DFT results

## Al_Si defect 0.3 Å beneath the Ni/Si-terminated (111) surface of NiSi, axis convention b < a < c
r2SCAN+rVV10 on rescaled rev-vdW-DF2 geometries results
remark: the same calculation in rev-vdW-DF2 missed its lab check on pure metals
substitution energy (Al taken from solid Al, Si returned to solid Si): -0.14 eV
segregation energy (from the like site 4.9 Å deep, negative if this site is favored): -0.08 eV